Calculated properties

## interstitial C at the asymmetric 53° grain boundary (12 -10 -2 3)/(-4 -6 10 13) in hcp Ru, position 77 in the MLIP stability order of 123 sites (most stable = 1), coverage of 0.77 solute atoms per nm²
DFT (r2SCAN) results
remark: not checked against measurements
binding energy relative to the solute's most stable bulk Ru site, negative when bound: -0.14 eV